First-principles data

According to HSE06, O-site N near the a-HfO2/a-InGaZn4O7 interface (d = 2.9 Å from interface 2 into a-InGaZn4O7, first shell 1 Ga / 3 Zn) (remark: one site in one model; a metastable level; the glass itself may hold the carrier; includes a wider rearrangement of the stack; not converged with the cell's size; its depth differs with its charge; this method missed its lab check) has a transition level above valence band of amorphous InGaZn4O7 (+2/+1) of 2.07 eV, a transition level below conduction band of amorphous InGaZn4O7 (+2/+1) of 0.41 eV, a transition level above valence band of amorphous HfO2 (+2/+1) of 2.09 eV, a transition level below conduction band of amorphous HfO2 (+2/+1) of 3.46 eV, a transition level above valence band of amorphous InGaZn4O7 (+1/0) of 2.35 eV and a transition level below conduction band of amorphous InGaZn4O7 (+1/0) of 0.13 eV.

According to HISS, gallium interstitial close to the amorphous Al2O3/amorphous InGaZn4O7 interface (interface 1, 1.0 Å into a-InGaZn4O7, charge +3: bonded to 5 O, charge +1: bonded to 3 O + 1 Zn) (remark: one site in one model; one charge is only metastable; includes a wider rearrangement of the stack; the defect moves or rebonds away from this site; the same calculation in HSE06 missed its lab check) has a transition level above valence band of amorphous InGaZn4O7 (+3/+2) of 4.37 eV and a transition level above valence band of amorphous InGaZn4O7 (+3/+1) of 3.45 eV.